DFT results

We ran r2SCAN on the Zr-Ru-Fe compound Zr3RuFe2 [#123] and found that its density of states within about 0.2 eV of the Fermi level is 0.724 states/eV per atom, its spin polarisation near the Fermi level is -34.17 % and its largest spin moment on one atom is 1.912 μB.
When ordered HfSb0.5As0.25P0.25 [#164] is calculated with r²SCAN+D3(BJ)-ATM, the density of states within about 0.2 eV of the Fermi level is 0.211 states/eV per atom.
We ran HSE06 on the (100) surface of MgLa2Y [C2/m] (5.2 Å film) and found that its density of states within about 0.2 eV of the Fermi level is 1.112 states/eV per atom.
We ran LDA on the (110) surface of MnN [I4/m] (5.3 Å film) and found that its density of states within about 0.2 eV of the Fermi level is 0.927 states/eV per atom.
When a (1 1 0) slab of Mg-Gd compound Mg3Gd [#225] (7.7 Å film) is calculated with LDA (VWN) (remark: not the ground state; doubtful), the density of states within about 0.2 eV of the Fermi level is 1.214 states/eV per atom.
When a (3 1 1) slab of Pu-Ga compound Pu3Ga [#221] (8.0 Å film) is calculated with PBEsol (remark: not the ground state), the density of states within about 0.2 eV of the Fermi level is 3.910 states/eV per atom, the spin polarisation near the Fermi level is 79.45 % and the largest spin moment on one atom is 5.245 μB.
We ran r2SCAN on the Zr-Pd-Al compound Zr3Pd2Al [#123] and found that its density of states within about 0.2 eV of the Fermi level is 0.806 states/eV per atom.
When a (10-10) film of ScCoGe (about 11 Å thick (on the ordered crystal's own axes), with Hf for the outermost Sc) is calculated with PBEsol, the density of states within about 0.2 eV of the Fermi level is 0.779 states/eV per atom and the spin polarisation near the Fermi level is -2.29 %.
When a sheet of W2N3 [P63/mmc] (2 layers) is calculated with HSE12s, the density of states within about 0.2 eV of the Fermi level is 0.288 states/eV per atom.
When a (1 1 0) slab of Hf-Pd-In compound HfPd5In4 [#123] (7.0 Å film) is calculated with HISS (remark: doubtful), the density of states within about 0.2 eV of the Fermi level is 0.434 states/eV per atom.
We ran HSE06 on the Ag-Cu-Ni-Sn compound AgCu3Ni2Sn2 [#166] and found that its density of states within about 0.2 eV of the Fermi level is 0.263 states/eV per atom.
When the Ti-W compound TiW2 [#139] is calculated with HSE06, the density of states within about 0.2 eV of the Fermi level is 0.816 states/eV per atom and the mean Fermi velocity is 4.918 10⁵ m/s.
When the Ti-Mn-Al compound TiMnAl2 [#123] is calculated with PBEsol+SOC, the density of states within about 0.2 eV of the Fermi level is 0.728 states/eV per atom, the largest spin moment on one atom is 2.537 μB and the largest orbital moment on one atom, in size is 0.020 μB.
We ran HSE06 on the (100) surface of Y2ScAu2 [P4/mbm] (11.9 Å film) and found that its density of states within about 0.2 eV of the Fermi level is 0.689 states/eV per atom.
We ran PBEsol on Sc3BC3 (1 1 0) [#123] (11.7 Å film) and found that its density of states within about 0.2 eV of the Fermi level is 0.288 states/eV per atom.
When MgSc2Sn2 [P4/mbm] is calculated with r²SCAN+rVV10, the density of states within about 0.2 eV of the Fermi level is 0.372 states/eV per atom.